α-cristobalite SiO2(101) with 4.9 single silanols per nm², band of the antisymmetric Hf-Cl stretch of Cl bonded to Hf (mixed with the torsion of OH bonded to Si; one mode per cell) at the reacting site before the step O-HfCl3* + H2 → O-HfHCl2* + HCl (earlier: HfCl4 binds at O-H and loses Cl as HCl), 1.6 nm² cell by GGA-PBEsol (remark: such values missed their lab check in r2SCAN+rVV10; less sure, as it couples to atoms that were held) → harmonic normal-mode frequency 368 cm⁻¹
Ta at the fcc Ir Σ9 (221)[1-10] symmetric tilt GB, 0.89 nm² per solute atom by GGA-PBEsol (remark: the same calculation in r2SCAN missed its lab check) → ΔE_seg for the most stable segregation site, bulk Ir substitutional reference (negative = attractive) -0.26 eV
initially clean TiN(100) with 5.6 Cl atoms added per nm², recoil ejection of TiCl from the surface, center-of-mass impulse on TiCl along the outward normal, with its Ti atom 2.25 Å below the highest atom and 5 Ti-N bonds to the substrate, cell area 0.71 nm², T = 0 K by r2SCAN molecular dynamics (remark: not checked against measurements; the threshold for a recoil of one of its atoms alone could be quite different) → threshold recoil energy 8.23 eV, threshold recoil energy / frozen-atom removal energy 1.02
a-InZnO (In:Zn = 1:2), O atom (bonded to 2 In and 2 Zn; 2.91 Å from the defect) at interstitial H (charge -1; as a hydroxyl; nearest metals Zn at 2.2 Å, Zn at 2.2 Å, Zn at 2.6 Å, In at 2.7 Å and In at 2.9 Å) by HSE06 on r2SCAN geometries (remark: such values missed their lab check; a learned potential made the glass; it may ionize in a larger cell; metals trap two of the electrons, and in HSE06 such forms are almost never as stable as charge +1) → ¹⁷O QCC (C_Q) -1.87 MHz
initially bare ZrN(100), after adsorbing 4.8 Br per nm², reaction Br(g) → Br(surface), 0.84 nm² cell by rev-vdW-DF2//r2SCAN+rVV10 (remark: not checked against measurements) → average reaction energy from zero to this coverage -3.84 eV
dehydrogenation of the ethyl ligand, Ru(C2H5)Cp(CO)2* → Ru(C2H4)Cp(CO)2* + H*, on Ru(0001) bearing 5.0 C₂H₅ per nm², 1.59 nm² of surface per periodic cell by rev-vdW-DF2 (remark: this method missed its lab check on clean surfaces' barriers; the layer rearranges into a higher form than its reference, and a lower one may exist; the search may have missed a lower arrangement of the layer; any barrier to entering the layer is left out) → Ea,app (from the gas-phase reactant) -0.01 eV
RuAl [#221], beryllium-on-aluminum substitution, chemical potentials bounded by the elemental phases or spontaneous vacancy formation, competing compounds not considered by optB86b-vdW on r2SCAN geometries (remark: not checked against measurements) → defect formation energy of dissolved Be, Ru-rich chemical potentials, bulk Be reference 0.11 eV, defect formation energy of dissolved Be, Al-rich chemical potentials, bulk Be reference 1.37 eV
bare (-111) surface of monoclinic ZrO₂, band of the Zr-O stretch of O bonded to Mo and Zr (mixed with the Mo-O stretch of O bonded to Mo and three Zr; Mo-Cl stretch of Cl bonded to Mo; one mode per cell) at the reacting site after the step MoO2Cl2 → MoO2Cl* + Cl*, cell covering 1.3 square nanometres by GGA-PBEsol (remark: not checked against measurements; the product may have lower forms) → IR intensity per cell from the dynamic dipole normal to the surface 26 km/mol
bare GaN(10-10), etch step PF3(g) → F (on 1 Ga) + PF2 (on 1 Ga and 1 N), with the surface's Ga-N formed, and Ga-N parted (PF3 breaking its P-F bond), 0.99 nm² cell by RPBE//r2SCAN+rVV10 (remark: not checked against measurements; the adsorbed state is a chemically bound adduct; the path starts from an adduct) → E_ads = E(surface + reactant) − E(surface) − E(reactant) 0.21 eV
wurtzite AlN [#186], zirconium-on-aluminum substitution, charge 0, spin 1/2, about Cs symmetry, nucleus: Zr with 5 N at 2.06 to 2.74 Å, part of the defect and with the most spin by HSE (remark: not checked against measurements) → quadrupole interaction constant eQV_zz/h for zirconium-91 -22.8 MHz, η_EFG 0.64
RuO₂ [#136], interstitial argon diffusion by PBEsol on rescaled r2SCAN geometries (remark: not checked against measurements; run without spin, though r2SCAN would give the crystal moments; the small cell strains the interstitial, raising its energy; reaching this path from the most stable site may cost more) → 3D migration energy barrier Em without zero-point correction 1.41 eV, migration energy Em for three-dimensional diffusion including r2SCAN ZPE 1.40 eV
NiF2(110), reaction Ni* + 2 F* + 2 H2(g) → Ni vacancy + NiH2(g) + 2 HF(g) at a top Ni atom (originally bonded to 5 F), 1.20 nm² cell by RPBE//r2SCAN+rVV10 (remark: r2SCAN+rVV10 missed its lab check on which materials etch; another spin state is close in energy) → overall reaction energy per removed atom 4.43 eV
perovskite (SrZrO₃)_8 cell with N occupying 2 of the O positions and 1 more left vacant, lowest-energy configuration found, zero stress, space group P1 by r2SCAN+rVV10 (remark: not checked against measurements) → N character of the VBM 0.51, O character of the VBM 0.36, Sr character of the VBM 0.07, Zr character of the VBM 0.06, fraction of Zr character at the bottom of the conduction band 0.44, fraction of Sr character at the bottom of the conduction band 0.24
vacancy-compensated Hf-doped zinc-blende ZnO (Hf on 2.08% and vacancies on 2.08% of cation sites), fully relaxed, single Zn₄₆HfO₄₈ SQS by GGA-PBEsol (remark: not checked against measurements) → a lattice parameter 4.558 Å
gaseous InCl2(hfac), name: dichloro(hexafluoroacetylacetonato)indium by binary-encounter-Bethe (BEB) theory on G0W0 levels//ωB97X-D3(BJ) (remark: this method missed its lab check) → peak electron-impact total ionization cross section (TICS) 27.2 Å²
a-GaZnO (Ga:Zn = 5:1), 12 O atoms (those within 4 Å of the defect) at an O vacancy (charge +2; the missing O was bonded to 2 Ga and 1 Zn; nearest metals Zn at 2.2 Å, Ga at 2.4 Å, Ga at 2.9 Å, Zn at 3.3 Å and Ga at 3.3 Å) by r²SCAN (remark: not checked against measurements; a learned potential made the glass; includes a lasting rearrangement of the glass; without the cell's charged background, about 0.2 eV higher per unit of positive charge) → site-averaged initial-state O 1s CLBE shift relative to the same sites without the defect 0.19 eV
uncovered (110) face of molybdenum, band of the antisymmetric Mo-C stretch of C bonded to Co, three Mo and O (the higher in wavenumber of 2 such; one mode per cell) at the reacting site after the step CoCp(CO)2 → Co(C5H5)(CO)* + CO*, cell covering 1.1 square nanometres by rev-vdW-DF2 (remark: such values missed their lab check in r2SCAN+rVV10; the product may have lower forms) → harmonic normal-mode frequency 460 cm⁻¹
bare θ-TaN(0001), ending in Ta, ordered monolayer of the carboxylic acid C19H38O2 (R-COOH → RCOO* + ½ H2, R = octadecyl), 5.38 molecules per nm², 2 per cell by BEEF-vdW on rev-vdW-DF2 geometries (remark: this kind of calculation missed its lab check; such changes were mostly too negative; a carboxylate has bent over, and binds through its carbon too) → work-function modification Δϕ due to the coating -1.59 eV
clean Si(001)-2×1, band of the symmetric Si-C stretch of CH bonded to three Si (mixed with the Si-P stretch of PH2 bonded to Si; one mode per cell) at the reacting site after the step PH3(g) → PH2* + H* (at the two atoms of one dimer (bare Si and bare C)), 2.4 nm² cell by r2SCAN+rVV10 (remark: the product may have lower forms; less sure, as it couples to atoms that were held) → participation of the named motion in the band 46 %
adsorbed SiC(CH₃)(NCH₃)₂ on Ni–Si-terminated NiSi(010) (lattice constants ordered b < a < c) by rev-vdW-DF2 (remark: this method missed its lab check; the surface itself rearranges; a pose that displaces a surface atom is lower) → formation energy referenced to gas-phase CH₄, NH₃, SiH₄ and H₂ 2.77 eV
WC [#187], helium interstitial defect, most stable position, He coordination: 3 W + 6 C by r²SCAN → lowest of the three local vibrational mode energies of He (host atoms fixed) 32 meV, He LVM energy (middle of 3 modes, fixed host) 117 meV, highest He vibrational frequency ħω in the rigid-lattice approximation 117 meV
α-MoO₃ [#62], aluminum interstitial defect by DD-RSH-CAM (remark: a lower state may be missing; a less sure level; this method missed its lab check) → transition level ε(3+/2+) measured from the VBM 2.78 eV, transition level ε(3+/2+) measured down from the CBM 1.87 eV
gaseous FeCl2, name: iron dichloride by binary-encounter-Bethe (BEB) theory on G0W0 levels//ωB97X-D3(BJ) (remark: not checked against measurements) → total electron-impact ionization cross section at 100 eV 9.89 Å², total electron-impact ionization cross section at 200 eV 8.06 Å², total electron-impact ionization cross section at 500 eV 4.92 Å², total electron-impact ionization cross section at 1000 eV 3.05 Å²
Ni2Al3 [P-3m1], Ar migration by the interstitial mechanism, in the fastest direction, within the (001) plane, under 1 bar of Ar, as if the solution stayed dilute and no compound formed by r2SCAN+rVV10 + harmonic transition-state theory on rescaled r2SCAN geometries and vibrations (remark: not checked against measurements; one saddle of the network is mostly a move of host atoms, with an assumed prefactor; reaching this path from the most stable site may cost more) → log10 permeability in atoms/(m·s) at 100 °C -89.9, log10 permeability in atoms/(m·s) at 400 °C -43.0, log10 permeability in atoms/(m·s) at 800 °C -21.2
gaseous ScH(NEtMe)2, name: bis(ethylmethylamido)hydridoscandium by ωB97X-D3(BJ) → ZPE 6.164 eV
non-polar orthorhombic (Pbcn) Hf0.5Zr0.5O2 with Sc on 12.5% of the cation sites and W on 6.25% of the cation sites, stress-free, one quasi-random Hf13Zr13Sc4W2O64 cell by r2SCAN+rVV10 (remark: not checked against measurements) → shortest edge length of the pseudo-cubic unit cell 4.919 Å, intermediate axis length of the pseudocubic unit cell 5.195 Å, longest pseudocubic lattice constant 5.697 Å
one Ca atom on free-standing monolayer 1H-WSe2 with a vacancy of one W and all its six Se neighbours, where it lands by r2SCAN+rVV10 (remark: this method missed its lab check) → out-of-plane distance from the center plane of the sheet 1.40 Å
O vacancy in the near-interface region of SiO₂ on strained Si₀.₇₅Ge₀.₂₅(001) (matched to Si), 5.7 Å into the amorphous SiO2 from interface 1, total charge 0, reaction: Si-Si + a free H atom → Si• + H-Si, or a bridge of H by HSE (remark: one path at one site in one model; may include a change elsewhere in the stack; not checked against measurements) → ΔEIS vs. the neutral site and an isolated H atom 0.03 eV, transition-state energy relative to the neutral site plus a free H atom 0.07 eV, final-state energy relative to the neutral site and a free H atom -1.71 eV
chlorinated α-Al2O3(0001), with 5.1 terminal Cl and 5.1 bridging OH per nm², N atom (in C9H24HfN3; bonded to 2 C and Hf) of the adsorbed product of the step O-H* + Hf(NEtMe)4 → O-Hf(NEtMe)3* + HNEtMe, coverage 0.73 per nm² by HSE06 ΔSCF on r2SCAN+rVV10 geometries (remark: not checked against measurements; the product may have lower forms) → N 1s binding energy shift vs. N bound to 2 C and Hf in gaseous TEMAH 2.06 eV
ordered Hf₀.₅Zr₀.₅O₂ [#7], aluminum–silicon complex (Al_Zr–Si_Hf), polar orthorhombic phase, Hf and Zr in alternate (001) planes, charge 0, spin 1/2, about C1 symmetry, nucleus: Zr with 7 O at 2.03 to 2.33 Å, 3.58 Å from the atom with the most spin by HSE (remark: a lower, rearranged state exists; the isotropic part lacks core polarization) → anisotropic component (A∥ − A_iso)/2 of the ⁹¹Zr hyperfine tensor -0.23 MHz
the reaction Rh(CH2CHCH2)3* + H* → Rh(CH2CHCH2)2* + CH3CHCH2* on Rh(111) by RPBE//rev-vdW-DF2 (remark: this method puts whole depositions too far uphill) → reaction energy relative to isolated adsorbed species, without coadsorbate interactions -1.69 eV
interstitial O near the interface of HfSiO4 on Si(001), 0.8 Å into the amorphous HfSiO4 from interface 2, the lower (001) face of Si against HfSiO4, bonded to 2 Hf at charge 0, bonded to 1 Hf + 1 Si at charge -2 by HSE (remark: one site in one model; shallow levels aren't counted; includes a wider rearrangement of the stack; the defect moves or rebonds away from this site; its depth differs with its charge) → equilibrium trap charge state with EF at Ev of Si 0.00 e, thermodynamically stable charge state for EF at the Si CBM -2 e